LDA run on Mn2GaBi3 (space group P-4m2) finished: net magnetic moment μ = 1.14 Bohr magnetons per atom
GGA-PBEsol run on SnMoO4 (space group I4_1md) (remark: not the ground state) finished: net magnetic moment μ = 0.31 Bohr magnetons per atom
GGA-PBEsol run on Er4PSb3 (space group Cmmm) finished: net magnetic moment μ = 1.33 Bohr magnetons per atom
HISS run on CoPtAl2 (space group Pmc2_1), at the lattice parameters of CoCuAl2 finished: net magnetic moment μ = 0.33 Bohr magnetons per atom
WC run on CaFeBiHfO6 (space group R3) (remark: not the ground state) finished: net magnetic moment μ = 0.50 Bohr magnetons per atom
r2SCAN+SOC run on NiCu (space group Pm-3m) finished: net magnetic moment μ = 0.11 Bohr magnetons per atom
LDA run on Sc3Mn2Zn (space group P4/mmm) finished: net magnetic moment μ = 0.52 Bohr magnetons per atom
PBEsol+SOC run on BaCu3O4 (space group Cmmm) finished: net magnetic moment μ = 0.06 Bohr magnetons per atom
r2SCAN+SOC run on Sc2CoIn (space group P4/mmm) finished: net magnetic moment μ = 0.23 Bohr magnetons per atom
rVV10+SOC run on MoVS3Te (space group P3m1) finished: net magnetic moment μ = 0.13 Bohr magnetons per atom
r2SCAN+rVV10 run on CaRuO4 (space group I4_1/a) finished: net magnetic moment μ = 0.00 Bohr magnetons per atom
optB88-vdW run on BaMn2PbGe (space group Cmcm) (remark: not the ground state) finished: net magnetic moment μ = 1.26 Bohr magnetons per atom